Simulation summary

Calculations on Cl substituting for Se in WVS3Se in P3m1 (25% Cl) with r²SCAN+rVV10 yield an electronic density of states near the Fermi level (within about 0.4 eV) of 0.306 states/eV per atom.
With DFT-PBEsol, we obtain for SnSi$_{3}$C$_{2}$Ge$_{2}$ in P3m1, #156 (remark: doubtful) an electronic density of states near the Fermi level (within about 0.4 eV) of 0.114 states/eV per atom.
With DFT-r2SCAN, we obtain for the point defect $\mathrm{Ta_{Ti}}^{0}$ in Ta$_{2}$WTiSi$_{4}$ in Pmm2, #25 (periodic cell with 32 atoms) an electronic density of states near the Fermi level (within about 0.4 eV) of 0.419 states/eV per atom.
With PBE+D3(BJ), we obtain for LaSb2 in Cmce (remark: doubtful) an electronic density of states near the Fermi level (within about 0.4 eV) of 0.397 states/eV per atom.
Calculations on C substituting for N (next to 4 Nb and 2 Ti) in TiNbN2 in Pmm2 (25% C) with DFT-r2SCAN yield an electronic density of states near the Fermi level (within about 0.4 eV) of 0.627 states/eV per atom.
Calculations on the point defect $\mathrm{C_{Ge}}^{0}$ (site 1 of 2) in Si$_{3}$CGe$_{2}$ in P3m1, #156 (periodic cell with 24 atoms) with GFN1-xTB (tight binding) yield an electronic density of states near the Fermi level (within about 0.4 eV) of 0.085 states/eV per atom.
With DFT-PBE, we obtain for Nb$_{2}$CrB$_{2}$ in P4/mbm, #127 an electronic density of states near the Fermi level (within about 0.4 eV) of 0.362 states/eV per atom.
Calculations on NbWS$_{4}$ in Pm, #6 with PBE+D3(BJ) yield an electronic density of states near the Fermi level (within about 0.4 eV) of 0.365 states/eV per atom.